Computed values

r2SCAN-D4//ωB97X-D3(BJ) (ωB97X-V for some structures) predicts that the reaction of MoOF4 with SiH4 to form MoO(SiH3)F3 and HF in the gas phase (remark: not checked against measurements) has a Δ‡H at 298 K (singlet PES, referenced to separated reactants) of 171.3 kJ/mol.

PBE0-D3(BJ)//ωB97X-D3(BJ) predicts that the gas-phase conversion of HfI4 to HfClI3 via protonolysis by HCl with release of HI (remark: the same calculation in ωB97M-V missed its lab check on activation energies) has a Δ‡H at 298 K (singlet PES, referenced to separated reactants) of 12.1 kJ/mol.

PW6B95-D3(BJ)//ωB97X-D3(BJ) predicts that the gas-phase reaction Si(CH3)3(N(CH3)2) + HOSiH2OSiH2OH → Si(CH3)3(OSiH2OSiH2OH) + HN(CH3)2 (second reactant: a molecular model of a pair of neighbouring silanols; surface modeled: silica) (remark: not checked against measurements; a proton relay through the neighboring OH wasn't searched, and can be far lower; part of the path wasn't followed, so the barrier may be higher) has a Δ‡H at 298 K (singlet PES, referenced to separated reactants) of 21.6 kJ/mol.

r2SCAN-D4//ωB97X-D3(BJ) predicts that the gas-phase ligand exchange Cu(acac)2 + SiH2Cl2 → CuH(acac) + SiHCl2OC(CH3)(CHC(CH3)(O)) (acac: acetylacetonate) (remark: not checked against measurements; the saddle lies below the separated products) has an activation enthalpy at 298 K relative to the separated reactants on the doublet surface of 46.1 kJ/mol.

ωB97M-V//PBE0-D3(BJ) gives the gas-phase reaction TeH(NiPr2) → Te + HNiPr2 (remark: not checked against measurements; the products need a change of spin) a Δ‡H at 298 K (one step) of 138.6 kJ/mol, a one-step activation free energy at 298 K and 1 bar of 140 kJ/mol, a one-step activation free energy at 500 K and 1 bar of 141 kJ/mol and a one-step activation free energy at 700 K and 1 bar of 143 kJ/mol.

PBE0-D3(BJ) predicts that the gas-phase reaction Lu(OEt)3 → Lu(OH)(OEt)2 + C2H4 (remark: not checked against measurements) has a Δ‡H at 298 K (one step) of 271.8 kJ/mol and a Δ‡S (one step, 298 K, 1 bar) of 1 J/(mol K).

ωB97M-V//ωB97X-D3(BJ) predicts that the gas-phase reaction Si(CH3)2(N(CH3)2)2 + Si(OCH3)(OSiH3)3 → Si(CH3)2(N(CH3)2)(OSi(OSiH3)3) + N(CH3)3 (second reactant: a molecular model of a methoxy group; surface modeled: silica) (remark: not checked against measurements) has a Δ‡H at 298 K (singlet PES, referenced to separated reactants) of 258.7 kJ/mol.

ωB97M-V//PBE0-D3(BJ) predicts that the gas-phase reaction P(OMe)3 + NH3 → P(NH2)(OMe)2 + MeOH (remark: not checked against measurements; the barrier from the reactants' complex may be much higher) has a one-step enthalpic barrier at 298 K, measured from the isolated reactants of 193.3 kJ/mol, a Gibbs free energy of activation at 298 K and 1 bar (one step, relative to separated reactants) of 243 kJ/mol, a Gibbs free energy of activation at 500 K and 1 bar (one step, relative to separated reactants) of 276 kJ/mol and a Gibbs free energy of activation at 700 K and 1 bar (one step, relative to separated reactants) of 308 kJ/mol.